Sr2CoZnN (space group P4/mmm), (001) surface, ending in Sr2N over CoZn; DFT-r2SCAN; work function Φ: 2.51 eV
Nd5Ga3 (space group I4/mcm), (110) surface, ending in 2 Nd over Nd2Ga2; DFT-r2SCAN; work function Φ: 3.20 eV
delta-Al$_{3}$Ni$_{2}$(01-11) surface, Al-terminated, with Ni beneath; DFT-r2SCAN; work function Φ: 4.42 eV
Co3CuN (space group Pm-3m), (110) surface, ending in CoCuN over 2 Co; DFT-r2SCAN; work function Φ: 4.43 eV
half-Heusler SnPtTi(100) surface (space group F-43m, No. 216), terminated by half a layer of Pt, with TiSn beneath; DFT-r2SCAN; work function Φ: 4.19 eV
Al$_{5}$Mo(10-10) surface (space group P6$_{3}$22, No. 182), terminated by half a layer of Al, with MoAl$_{3}$ beneath; DFT-r2SCAN; work function Φ: 4.24 eV
Ir$_{2}$Yb(100) surface (space group Fd-3m, No. 227), Yb-terminated, with 2 Ir beneath; DFT-r2SCAN; work function Φ: 3.14 eV
Zn$_{4}$NiSc$_{5}$(100) surface (space group P4/mmm, No. 123), NiZn$_{4}$-terminated, with 5 Sc beneath; DFT-r2SCAN; work function Φ: 4.27 eV
Rh$_{4}$LaBa(111) surface (space group F-43m, No. 216), Rh-terminated, with La beneath; DFT-r2SCAN; work function Φ: 2.94 eV
Al$_{3}$PtSc$_{3}$Ge$_{2}$(11-20) surface (space group P-62m, No. 189), terminated by 2 Al, with PtGe$_{2}$ beneath; DFT-r2SCAN; work function Φ: 3.96 eV
Ta$_{5}$Se$_{8}$(20-1) surface (space group C2/m, No. 12), Ta-terminated, with Se beneath; DFT-r2SCAN; work function Φ: 3.57 eV
Co$_{6}$ScGe$_{6}$(0001) surface (space group P-62m, No. 189), terminated by half a layer of Ge, with Ge beneath; DFT-r2SCAN; work function Φ: 4.96 eV
PrPdSn (space group P-62m), (0001) surface, ending in Pd2Sn3 over Pr3Pd; DFT-r2SCAN; work function Φ: 4.61 eV
LaMg2Ni (space group Cmcm), (001) surface, ending in Mg over LaNi; DFT-r2SCAN; work function Φ: 3.34 eV
InPdLa(0001) surface (space group P-62m, No. 189), Pd$_{2}$In$_{3}$-terminated, with La$_{3}$Pd beneath; DFT-r2SCAN; work function Φ: 4.06 eV
ZnTi$_{3}$C(111) surface (space group Pm-3m, No. 221), C-terminated, with Ti$_{3}$Zn beneath; DFT-r2SCAN; work function Φ: 5.48 eV